## (001)-oriented Cu4Ag3 surface (I4/mmm)
the study of adsorption in HSE06+D4 (starting from r²SCAN's structures) results
remark: on one of two sides that nearly tie
adsorption energy of COOH less that of HCOO by HSE06+D4: 0.97 eV
adsorption energy of HCOO by HSE06+D4: -1.05 eV